Computed values

## trigonal WZrSe2Te2 (space group P3m1, No. 156), substitutional Ga on the Zr site (Ga_Zr), 1 in 4
rev-vdW-DF2 results
N(E) within ~0.4 eV of E_F: 0.205 states/eV per atom

## Ru2Pt5Ge2Si2 (space group P3m1)
GGA-PBEsol results
N(E) within ~0.4 eV of E_F: 0.492 states/eV per atom

## rhombohedral Al3CuNiPt (space group R3m, No. 160)
r²SCAN results
N(E) within ~0.4 eV of E_F: 0.471 states/eV per atom

## PtMg2 (space group Fm-3m), Zn substituting for Mg, 1 in 16
GGA-PBE results
N(E) within ~0.4 eV of E_F: 0.306 states/eV per atom

## C14 Laves phase Cr2Hf, neutral vacant Hf site (Va_Hf), 36-atom cell
GGA-PBEsol results
N(E) within ~0.4 eV of E_F: 1.054 states/eV per atom

## tetragonal V4NbSi3 (space group I4/mcm, No. 140)
revTPSS results
N(E) within ~0.4 eV of E_F: 0.740 states/eV per atom

## tetragonal NiCoFe2 (space group P4/mmm, No. 123), substitutional Au on the Co site (Au_Co), 12.5% Au
GGA-PBEsol results
N(E) within ~0.4 eV of E_F: 1.021 states/eV per atom
spin polarization around the Fermi energy: -30.20 %
total magnetic moment per cell: 55.85 μ_B
maximum site-projected spin moment: 2.555 μ_B

## Al3InSc2S3Te6, ultrathin sheet
GGA-PBEsol results
N(E) within ~0.4 eV of E_F: 0.214 states/eV per atom

## hexagonal Laves phase zirconium dialuminide, substitutional Si on the Al site (Si_Al) (site 1 of 2), 1 in 24
LDA results
N(E) within ~0.4 eV of E_F: 0.371 states/eV per atom

## tetragonal PtSrGe3 (space group I4mm, No. 107), substitutional Ca on the Sr site (Ca_Sr), 20% Ca
r²SCAN results
N(E) within ~0.4 eV of E_F: 0.296 states/eV per atom

## tetragonal ZrHfC2 (space group P4/mmm, No. 123), neutral vacant C site (Va_C) (next to 2 Hf and 4 Zr), 32-atom cell
GGA-PBE results
N(E) within ~0.4 eV of E_F: 0.206 states/eV per atom

## monoclinic Si6GeC5 (space group Pm, No. 6)
GGA-PBE results
N(E) within ~0.4 eV of E_F: 0.084 states/eV per atom
ΔE_mix vs. Pm SiGe and Pm SiC: -42.58 meV/atom